DFT results

[DSH] orthorhombic InAl2B2N5 in Imm2, uniaxial [001] strain of +3%: calculated direct gap Eg,dir = 3.992 eV
[HSE06] reidite (zirconium orthosilicate) in I41/a, ε_biax = +1.6% in the (001) plane: calculated direct gap Eg,dir = 5.968 eV, E_strain = 7.713 meV/atom, average in-plane stress (tensile positive) = 7.736 GPa
[HSE06] rhombohedral Mg2Cd5Se7 in R3m: calculated direct gap Eg,dir = 1.847 eV
[HISS] Ba2La2O2S3 in C2/m: calculated direct gap Eg,dir = 3.666 eV
[AK13] Mg4ZnO5 in Immm, -3% biaxial strain in the (010) plane: calculated direct gap Eg,dir = 5.059 eV
[HSE06] rhombohedral In4GaAs5 in R3m: calculated direct gap Eg,dir = 0.291 eV; vs lab value: Ga0.2In0.8As (alloy, F-43m): band gap 0.51 eV (film, 300 K, direct, epitaxial single crystal on (100) GaAs, n = 1e17 to 1e18 cm-3, electroreflectance)
[DD-RSH-CAM] rhombohedral ZnGaAsS in R3m, +2.25% biaxial strain in (0001), no Poisson relaxation: calculated direct gap Eg,dir = 1.835 eV
[SCAN0] B3AlN4 in Cm: calculated direct gap Eg,dir = 3.877 eV
[r2SCAN] trigonal RbCu3OSe in P3m1: calculated direct gap Eg,dir = 1.293 eV
[evGW@r²SCAN] SiSSe in Ima2, at 4 GPa: calculated direct gap Eg,dir = 4.236 eV
[HSE06] Ba2Ca2SiGeSe8 in Pm: calculated direct gap Eg,dir = 2.714 eV
[rVV10] hexagonal molybdenum dinitride in P-6m2, ε_biax = -1% in the (0001) plane: calculated direct gap Eg,dir = 1.205 eV
[evGW0@r²SCAN] spinel magnesium indium selenide: calculated direct gap Eg,dir = 2.016 eV
[HSE06] rhombohedral HfSeH2 in R3m, lattice fixed to that of HfSH2: calculated direct gap Eg,dir = 1.227 eV
[B3PW91] rhombohedral carbon disulphide in R-3c, at a pressure of 2 GPa: calculated direct gap Eg,dir = 3.848 eV
[MN15] Ca3Cu2Zn2P4 in P-3m1, -1.5% uniaxial strain along [0001]: calculated direct gap Eg,dir = 2.726 eV, E_strain = 1.868 meV/atom, uniaxial stress σ (positive in tension) = -1.727 GPa
[HSE06] monoclinic MgIn2Cl4 in C2/m: calculated direct gap Eg,dir = 3.241 eV
[HSE06] orthorhombic FrCs3Cl4 in Cmmm: calculated direct gap Eg,dir = 5.922 eV, GH = 6.15 GPa, E_Hill = 15.90 GPa, Hill-averaged Poisson ratio = 0.292, vL (polycrystal) = 2.421 km s⁻¹, transverse wave speed cT in a polycrystalline solid = 1.312 km s⁻¹
[HISS] tetragonal Sr2Cu2CdO2S2 in I4/mmm: calculated direct gap Eg,dir = 2.856 eV
[HSE06] cubic barium hexafluorozirconate in Fm-3m: calculated direct gap Eg,dir = 9.183 eV
[WC] trigonal Sr2CaS3 in P-3m1: calculated direct gap Eg,dir = 2.895 eV
[HSE06] trigonal YAgTe2 in P-3m1: calculated direct gap Eg,dir = 1.896 eV
[rVV10] 1T-hafnium disulphide, at a pressure of 8 GPa: calculated direct gap Eg,dir = 1.435 eV
[HISS+SOC] monoclinic NaPSe3 in C2/m: calculated direct gap Eg,dir = 2.783 eV